Crystal & Space group & System & Functional & E$_{f}$ [eV atom⁻¹] & expt. \\
\hline
Hf$_{3}$Cu$_{2}$Ge$_{3}$ & Cmcm, no. 63 & - & r2SCAN meta-GGA & -0.57 & - \\
Zr$_{3}$Ru$_{4}$In & Im-3m, no. 229 & - & r2SCAN meta-GGA & -0.63 & - \\
UPdSb2 & P4/nmm & - & r²SCAN+rVV10 & -0.62 & - \\
D019 Mg$_{0.25}$Cd$_{0.75}$ & - & - & r2SCAN meta-GGA & -0.06 & formation enthalpy = -20.8 kJ/mol for MgCd3, or -0.0538 eV/atom (298 K) \\
Ba$_{2}$ZnGe$_{2}$O$_{7}$ & P-42$_{1}$m, no. 113 & - & r²SCAN+rVV10 & -2.42 & - \\
rhombohedral Bi & - & without spin polarization & r²SCAN+rVV10 & 0.00 & - \\
Al$_{2}$Se$_{3}$ & Cc, no. 9 & - & r2SCAN meta-GGA & -1.01 & formation enthalpy = -566.9 kJ/mol (monoclinic, 298.15 K) \\
ZnH$_{6}$C$_{5}$O$_{4}$ & P2/c, no. 13 & - & r²SCAN+rVV10 & -0.70 & - \\
Sc$_{2}$ZnN & Cmcm, no. 63 & - & r²SCAN+rVV10 & -1.27 & - \\
Pt9Zn2Sb & P4/mmm & - & r2SCAN meta-GGA & -0.33 & - \\
ordered Hf$_{0.5}$Zr$_{0.5}$O$_{2}$ & P2$_{1}$, no. 4 & - & r2SCAN meta-GGA & -3.77 & - \\
TaO(AsO$_{4}$) & Pnma, no. 62 & - & r2SCAN meta-GGA & -2.22 & - \\
ZrMn$_{4}$Al$_{8}$ & I4/mmm, no. 139 & - & r2SCAN meta-GGA & -0.34 & - \\
In$_{32}$O$_{47}$S & C2, no. 5 & - & r²SCANh & -1.79 & - \\
Y$_{4}$CS$_{3}$ & R-3m, no. 166 & - & r²SCAN+rVV10 & -1.94 & - \\
Ta$_{4}$Ni$_{3}$ & P6/mmm, no. 191 & - & r²SCAN+rVV10 & -0.22 & - \\
tetragonal DyIn₆Ni₄ & I4̄2m, No. 121 & - & r2SCAN meta-GGA & -0.34 & - \\
Y$_{3}$InTe$_{2}$ & Immm, no. 71 & - & r²SCAN+rVV10 & -1.27 & - \\
SrRh2Al3 & Cmcm & - & r2SCAN meta-GGA & -0.82 & - \\
Pb27Ti2RuO33 & P1 & - & r²SCAN+rVV10 & -1.42 & - \\
Y$_{7}$Pd$_{2}$Te$_{2}$ & Imm2, no. 44 & - & r²SCAN+rVV10 & -0.94 & - \\
Ag$_{6}$ZnGa & P4/mmm, no. 123 & - & r2SCAN meta-GGA & 0.01 & - \\
Sr$_{3}$GdRhO$_{6}$ & R-3c, no. 167 & - & r2SCAN meta-GGA & -2.78 & - \\
GaSBr7 & Pc & - & r2SCAN meta-GGA & -0.47 & - \\
TaFe$_{2}$B$_{2}$ & P4/mbm, no. 127 & - & r2SCAN meta-GGA & -0.08 & - \\
RbCuO$_{2}$ & Cmcm, no. 63 & - & r2SCAN meta-GGA & -1.14 & - \\
LiScCr$_{2}$O$_{8}$ & C2/m, no. 12 & - & r²SCAN+U & -2.26 & - \\
Na$_{2}$Al$_{2}$O(BO$_{3}$)$_{2}$ & P-31c, no. 163 & - & r2SCAN meta-GGA & -2.78 & - \\
ScZn$_{2}$Ge & P4/mmm, no. 123 & - & r²SCAN+rVV10 & -0.45 & - \\
La$_{6}$ZnSi$_{2}$ & Immm, no. 71 & - & r2SCAN meta-GGA & -0.45 & - \\
LaWBO6 & P21 & - & r²SCAN+U & -2.90 & - \\
Ti$_{6}$ZnGa & Pm-3, no. 200 & - & r2SCAN meta-GGA & -0.23 & - \\